Calculated properties

SCAN0 gives SrLu2O4 (space group Cmcm) a calculated widest gap near the Fermi level of 5.741 eV and a calculated gap between filled and empty levels of 5.741 eV.
PBEsol+SOC predicts that a substitutional vanadium impurity at the Ti site (site 1 of 2) in hexagonal BaTiO3 (site fraction 1/6) has a net spin moment of the cell of 1 μB, a largest spin moment on one atom of 0.837 μB and a largest orbital moment on one atom, in size of 0.035 μB.
DFT-PBEsol gives the (100) face of GaMoO4F (space group P4/nmm) (slab thickness = 16.9 Å) a mean distance to the nearest neighbour of 1.808 Å, a distance between the film's outermost nuclei of 16.40 Å and a shortest distance between two atoms of 1.685 Å.
DFT-PBEsol gives the neutral point defect V_{Zn} (site 1 of 2) in CdHgZnSe3 (space group P1) (24-atom simulation cell) (remark: doubtful) a net spin moment of the cell of 0.443 μB and a largest spin moment on one atom of 0.047 μB.
MACE-MPA-0 (machine-learned potential) predicts that the neutral point defect H_{i} in Pd2P (space group P31m) (27-atom host supercell, P-rich regime) has a formation energy of 0.5 eV.
DFT-PBEsol gives the (11-20) face of ScInS2 (space group R-3m) (slab thickness = 7.4 Å) an electron affinity of 3.5 eV.
DFT-r2SCAN gives the (11-20) face of Rh4Co (space group R-3m) (slab thickness = 7.9 Å) a density of states within about 0.2 eV of the Fermi level of 1.297 states/eV per atom, a spin polarisation near the Fermi level of -4.11 % and a largest spin moment on one atom of 2.237 μB.
HISS gives the point defect W_{V} in Cu3V2O8 (space group P21/c) (site fraction 1/4) (remark: not the ground state) a calculated gap between filled and empty levels of 0.985 eV, a net spin moment of the cell of 5 μB and a largest spin moment on one atom of 0.799 μB.
DFT-PBEsol gives the point defect Ba_{La} (4-fold site) in La3O4At (space group P4/mmm) (site fraction 1/12) a net spin moment of the cell of 0.999 μB and a largest spin moment on one atom of 0.109 μB.
DFT-r2SCAN predicts that the (100) face of BaAg4Sb2 (space group P42/mnm) (slab thickness = 4.2 Å) has a mean distance to the nearest neighbour of 2.800 Å, a distance between the film's outermost nuclei of 2.957 Å and a shortest distance between two atoms of 2.668 Å.
PET-OMat-S (machine-learned potential) gives the neutral point defect S_{C} in Ti4GaC2S (space group P-6m2) (32-atom supercell, referenced to the pure elements) a formation energy of 0.2 eV.
TM predicts that Sc6Sb2As3Te (space group C2/m) has a density of states within about 0.4 eV of the Fermi level of 0.290 states/eV per atom.